{"formula": "Ba2Ag5BiS6", "sg": "C2/m", "xc": "r2SCAN meta-GGA", "effective hole mass parallel to b [m_0]": 0.81, "hole effective mass at 10° from the a axis [m_0]": 2.7, "hole effective mass at 10 degrees from the direction perpendicular to the ab plane [m_0]": 6.0}
{"formula": "K2Zr3OF12", "sg": "R-3m", "xc": "r2SCAN meta-GGA", "VB1–VB2 splitting [eV]": 0.00}
{"formula": "CsLu2F7", "sg": "Cmmm", "xc": "r2SCAN meta-GGA", "electron effective mass along a [m_0]": 0.53, "electron effective mass along c [m_0]": 0.54, "electron effective mass along [010] [m_0]": 0.56}
{"formula": "quadruple perovskite AgCu3V4O12", "xc": "r2SCAN meta-GGA", "Fermi-level spin polarization [%]": -100}
{"formula": "VN3S2Cl2", "sg": "P-1", "xc": "r2SCAN+rVV10", "K0 [GPa]": 18}
{"formula": "Cs3SnPSe7", "sg": "P-1", "xc": "r2SCAN+rVV10", "B/G": 1.95, "P-wave velocity VP [km s⁻¹]": 2.34, "transverse wave speed cT [km s⁻¹]": 1.29, "mean sound velocity vm [km s⁻¹]": 1.44, "characteristic Debye temperature Θ [K]": 131, "theoretical minimum κL [W/m·K]": 0.26}
{"formula": "CaPtZn", "sg": "P6_3/mmc", "xc": "r2SCAN meta-GGA", "N(EF) with SOC [per eV per atom]": 0.38, "cohesive energy with SOC [eV per atom]": 3.67}
{"formula": "Zr5AgIn4", "sg": "P4/mmm", "xc": "r2SCAN meta-GGA", "volume per atom [Å^3/atom]": 21.5}
{"formula": "MgHfIrAl", "sg": "F-43m", "xc": "r2SCAN meta-GGA", "shear elastic modulus [GPa]": 72.0, "Young's modulus E [GPa]": 188, "Poisson's ratio": 0.30, "ρ_calc [g/cm^3]": 10.8, "bulk modulus B [GPa]": 157, "universal anisotropy index A^U": 1.8}
{"formula": "YNi4Ga8", "sg": "I4/mmm", "xc": "r2SCAN meta-GGA", "Y 4d contribution to N(EF) in states per eV per Y atom": 0.52, "Ni 3d contribution to N(EF) in states per eV per Ni atom": 0.47, "Ga 4s contribution to N(EF) in states per eV per Ga atom": 0.044, "Ga 4p contribution to N(EF) in states per eV per Ga atom": 0.16}
{"formula": "Cs2Ca(CO3)2", "sg": "R-3m", "xc": "r2SCAN shifted to the HSE06 gap", "optical absorption edge at 1 μm⁻¹ (direct transitions only) [eV]": 7.15, "calculated offset of the absorption onset above the band gap [eV]": 0.91, "optical absorption edge at 10 μm⁻¹ (direct transitions only) [eV]": 7.93, "direct optical absorption coefficient α at λ = 589 nm [per μm]": 0.00, "limiting efficiency of a 0.5-micrometre-thick solar cell based on the direct absorption spectrum [%]": 0.0}
{"formula": "C11H8N3NiS4", "sg": "P-1", "xc": "r2SCAN+rVV10", "average Bader volume of Ni [Å3]": 14.1, "average Bader volume of C [Å3]": 11.0, "average Bader volume of N [Å3]": 19.0, "average Bader volume of H [Å3]": 5.6, "average Bader volume of S [Å3]": 27.7}